| crystal | case | functional | remark | quadrupole coupling constant e²qQ/h of ⁹⁵Mo [MHz] |
|---|---|---|---|---|
| diamond (carbon) | substitutional Mo impurity (Mo_{C}), charge 0, spin 1, about Td symmetry, nucleus: Mo with 12 C at 1.86 to 2.59 Å, part of the defect and with the most spin | DFT-HSE06 | not checked against measurements | 0.00 |